[r²SCAN] CaY2SnC (P4/mmm): electric field gradient Vzz at Ca = -9.01 ×10²¹ V/m², Ca quadrupolar asymmetry parameter ηQ = 0.00, magnitude of the Ca quadrupole coupling constant = 8.88 MHz, highest-frequency Ca NQR line = 1.90 MHz, electric field gradient Vzz at Y = -25.6 ×10²¹ V/m², Y quadrupolar asymmetry parameter ηQ = 0.03
[r²SCAN] rhombohedral YSr2SbO6 (R-3): electric field gradient Vzz at Sr = 5.21 ×10²¹ V/m², Sr quadrupolar asymmetry parameter ηQ = 0.00, magnitude of the Sr quadrupole coupling constant = 38.4 MHz, highest-frequency Sr NQR line = 6.40 MHz, electric field gradient Vzz at Y = 3.10 ×10²¹ V/m², Y quadrupolar asymmetry parameter ηQ = 0.00